{"formula": "monoclinic Sr2CoSbO6", "sg": "P21/c, No. 14", "case": "Mössbauer hyperfine parameters of 121Sb", "xc": "r²SCAN", "isomeric shift of Sb referred to InSb [mm/s]": 8.06, "Sb quadrupole coupling constant [mm/s]": -3.47, "zz component of the Sb electric-field-gradient tensor in its principal axis system [×10²¹ V/m²]": 7.92, "quadrupole asymmetry parameter for antimony": 0.06}
{"formula": "Tl2CeSb2Se6", "sg": "C2/m", "case": "121Sb Mössbauer spectrum", "xc": "r²SCAN+rVV10", "isomeric shift of Sb referred to InSb [mm/s]": -7.74, "Sb quadrupole coupling constant [mm/s]": 1.10, "zz component of the Sb electric-field-gradient tensor in its principal axis system [×10²¹ V/m²]": -2.52, "quadrupole asymmetry parameter for antimony": 0.04}
{"formula": "hexagonal La2Ni2SbAs", "sg": "P-6m2, No. 187", "case": "Mössbauer hyperfine parameters of 121Sb", "xc": "r²SCAN", "isomeric shift of Sb referred to InSb [mm/s]": 2.24, "Sb quadrupole coupling constant [mm/s]": 0.35, "zz component of the Sb electric-field-gradient tensor in its principal axis system [×10²¹ V/m²]": -0.81, "quadrupole asymmetry parameter for antimony": 0.00}
{"formula": "trigonal LaPdSbH", "sg": "P3m1, No. 156", "case": "Mössbauer hyperfine parameters of 121Sb", "xc": "r²SCAN", "isomeric shift of Sb referred to InSb [mm/s]": 1.61, "Sb quadrupole coupling constant [mm/s]": 3.45, "zz component of the Sb electric-field-gradient tensor in its principal axis system [×10²¹ V/m²]": -7.86, "quadrupole asymmetry parameter for antimony": 0.00}